Simulation summary

formula	space group	functional	energy above hull [meV/atom]	cohesive energy [eV/atom]	density [g/cm³]
NaPdGaO₄	#74	r2SCAN	5	4.17	5.39